zincblende Si₀.₅Ge₀.₅, B–P defect pair (B_Ge–P_Ge), long-range-ordered alloy
functional: HSE
total magnetization for charge state q = 0: 0 μ_B

low quartz (SiO₂), As–S defect pair (As_Si–S_O)
functional: HSE
total magnetization for charge state q = +1: 0 μ_B
total magnetization for charge state q = 0: 1 μ_B
total magnetization for charge state q = -1: 0 μ_B

diamond cubic Si (Fd3̄m, #227), Sn–Co defect pair (Sn_Si–Coᵢ)
functional: HSE
total magnetization for charge state q = +1: 2 μ_B

4H-SiC (P6₃mc, #186), Ga–P defect pair (Ga_Si–P_Si)
functional: HSE
total magnetization for charge state q = 0: 0 μ_B

A-type La₂O₃, Hf–Si defect pair (Hf_La–Si_La)
functional: HSE
remark: Hf_La–Si_La(-2) has rearranged away from the named sites; the host may rearrange around Hf_La–Si_La(-2)
total magnetization for charge state q = -2: 2 μ_B

monoclinic ZrO2 (P21/c), Cl on O's site next to a vacancy of O
functional: HSE
total magnetization for charge state q = +3: 0 μ_B
total magnetization for charge state q = +2: 1 μ_B
total magnetization for charge state q = +1: 0 μ_B
total magnetization for charge state q = 0: 1 μ_B
total magnetization for charge state q = -1: 0 μ_B
total magnetization for charge state q = -2: 1 μ_B

monoclinic HfO₂ (P2₁/c, #14), Ba–La defect pair (Ba_Hf–La_Hf)
functional: HSE
remark: the host may rearrange around Ba_Hf–La_Hf(-1)
total magnetization for charge state q = -1: 0 μ_B

wurtzite GaN, Al–Ge defect pair (Al_Ga–Ge_Ga)
functional: HSE
total magnetization for charge state q = +1: 0 μ_B

cubic diamond (C), B–H defect pair (B_C–Hᵢ)
functional: HSE
total magnetization for charge state q = 0: 0 μ_B
total magnetization for charge state q = -1: 1 μ_B
total magnetization for charge state q = -2: 0 μ_B

alpha-Al₂O₃, H–O defect pair (Hᵢ–Oᵢ)
functional: HSE
remark: the host may rearrange around H_i–O_i(-3)
total magnetization for charge state q = -3: 0 μ_B

c-In₂O₃, C–Si defect pair (C_O–Si_In)
functional: HSE
remark: C_O–Si_In(+5) has rearranged away from the named sites; C_O–Si_In(+5) may not be converged
total magnetization for charge state q = +5: 0 μ_B

molybdenite (MoS₂) (P6₃/mmc, #194), N–O defect pair (N_S–O_S)
functional: HSE
remark: N_S–O_S(0) has its parts in two layers
total magnetization for charge state q = 0: 1 μ_B

β-Si₃N₄ (P6₃/m, #176), C–P defect pair (C_Si–P_Si)
functional: HSE
total magnetization for charge state q = +1: 0 μ_B
total magnetization for charge state q = 0: 1 μ_B
total magnetization for charge state q = -1: 0 μ_B
total magnetization for charge state q = -3: 0 μ_B

MgO (Fm3̄m, #225), substitutional Li on the Mg site
functional: HSE
total magnetization for charge state q = +1: 2 μ_B
total magnetization for charge state q = 0: 1 μ_B
total magnetization for charge state q = -1: 0 μ_B

wurtzite ZnO, zinc divacancy (V_Zn–V_Zn)
functional: HSE
remark: the host may rearrange around v_Zn–v_Zn(-1)
total magnetization for charge state q = -1: 1 μ_B

InGaZnO₄ (P2/m, #10), Sn–vacancy defect pair (Sn_Ga–V_O), long-range-ordered alloy
functional: HSE
total magnetization for charge state q = +3: 0 μ_B
total magnetization for charge state q = +1: 0 μ_B

cubic Y₂O₃, N–H defect pair (N_O–Hᵢ)
functional: HSE
remark: the host may rearrange around N_O–H_i(+5); N_O–H_i(+5) may not be converged
total magnetization for charge state q = +5: 1 μ_B

ordered Hf₀.₅Zr₀.₅O₂ (Pc, #7), Mg–vacancy defect pair (Mg_Hf–V_O), long-range-ordered alloy
functional: HSE
total magnetization for charge state q = 0: 0 μ_B
total magnetization for charge state q = -1: 1 μ_B
total magnetization for charge state q = -2: 0 μ_B
total magnetization for charge state q = -4: 0 μ_B

beta-Ga2O3 (C2/m), Cl on O's site next to Cl on O's site
functional: HSE
total magnetization for charge state q = +2: 0 μ_B

HfSiO₄ (I4₁/amd, #141), P–H defect pair (P_Si–Hᵢ)
functional: HSE
total magnetization for charge state q = +2: 0 μ_B
total magnetization for charge state q = 0: 0 μ_B
total magnetization for charge state q = -2: 0 μ_B

Si2N2O (Cmc21), Al on Si's site next to O on N's site
functional: HSE
total magnetization for charge state q = +1: 1 μ_B
total magnetization for charge state q = 0: 0 μ_B

rhombohedral perovskite LaAlO₃, Ca–H defect pair (Ca_La–Hᵢ)
functional: HSE
total magnetization for charge state q = +1: 1 μ_B
total magnetization for charge state q = 0: 0 μ_B
total magnetization for charge state q = -2: 0 μ_B

wurtzite AlN, C–Si defect pair (C_N–Si_Al)
functional: HSE
total magnetization for charge state q = +2: 2 μ_B
total magnetization for charge state q = +1: 1 μ_B
total magnetization for charge state q = 0: 0 μ_B

alpha-SnO (P4/nmm), Y on Sn's site next to a vacancy of Sn
functional: HSE
total magnetization for charge state q = -1: 0 μ_B

ZrSiO4 (I41/amd), F on O's site next to interstitial H
functional: HSE
total magnetization for charge state q = +2: 0 μ_B
total magnetization for charge state q = 0: 0 μ_B
total magnetization for charge state q = -1: 1 μ_B
total magnetization for charge state q = -2: 0 μ_B

cubic GaP, Cd–S defect pair (Cd_Ga–S_P)
functional: HSE
total magnetization for charge state q = 0: 0 μ_B

zincblende AlAs (F4̄3m, #216), Be–Te defect pair (Be_Al–Te_As)
functional: HSE
total magnetization for charge state q = 0: 0 μ_B

cubic BAs, vacancy–H defect pair (V_As–Hᵢ)
functional: HSE
remark: v_As–H_i(-1) can rearrange into a lower defect; v_As–H_i can rearrange into a lower defect
total magnetization for charge state q = -1: 1 μ_B

zinc-blende GaSb (F-43m), Ga on Sb's site next to Zn on Ga's site
functional: HSE
total magnetization for charge state q = -1: 0 μ_B
total magnetization for charge state q = -2: 1 μ_B